Simulation summary

Task: estimate the r²SCAN result for NiIr4 (R-3m).
Answer: occupation n_3d per Ni atom 8.7, DOS-weighted average of E − EF over occupied Ni 3d states -2.08 eV, occupation n_5d per Ir atom 7.9 and DOS-weighted average of E − EF over occupied Ir 5d states -3.94 eV

Q: What does r²SCAN give for Sr2Ni3AuSb4 (#115)?
A: The occupation n_3d per Ni atom is 9.0, the DOS-weighted average of E − EF over occupied Ni 3d states is -1.72 eV, the occupation n_5d per Au atom is 9.7, the DOS-weighted average of E − EF over occupied Au 5d states is -5.21 eV, the occupation n_5s per Sb atom is 1.7 and the DOS-weighted average of E − EF over occupied Sb 5s states is -9.81 eV.